Task: estimate the vdW-DF result for a neutral missing arsenic atom in InGaAsSb (space group P222_1, orthorhombic) (32-atom cell, μi = μi(pure element)) (remark: doubtful: it includes the strain energy of another functional's geometry).
Answer: E_f 1.85 eV

Q: What does DFT-LDA give for BiInO3 (space group Pnma, orthorhombic) (remark: doubtful: it includes the strain energy of another functional's geometry)?
A: The enthalpy of formation is -1.72 eV atom⁻¹.

Q: What does GGA-PBEsol give for substitutional arsenic on the nitrogen site (site 1 of 4) in ScIn7N8 (space group C2/m, monoclinic) (substitution level 1/16)?
A: The substitution energy is 2.90 eV.

Task: estimate the PET-OMAD-S (machine-learned potential) result for a (11-20) slab of SrCaRhGa (space group R3m, rhombohedral) (slab thickness = 8.5 Å).
Answer: γ_surf 0.69 J m-2